Calculated properties

NiCl3(OH)(H2O)²⁻ (aq), distorted trigonal bipyramidal, triplet by B3LYP-D4/C-PCM with no outer waters (remark: a species may have a lower form) => shortest bond length from Ni to Cl 2.371 Å, longest bond length from Ni to Cl 2.429 Å, bond length from Ni to hydroxide 1.953 Å, bond length from Ni to water 2.284 Å